Computed values

HSE06 run on Mg3CdTe4 (P-43m), Fe on Mg's site, an ordered alloy finished: distance between Fe and its nearest neighbor Te in the 0 charge state = 2.71 Å, off-center displacement of Fe (charge state 0) = 0.01 Å, distance between Fe and its nearest neighbor Te in the -1 charge state = 2.68 Å, off-center displacement of Fe (charge state -1) = 0.01 Å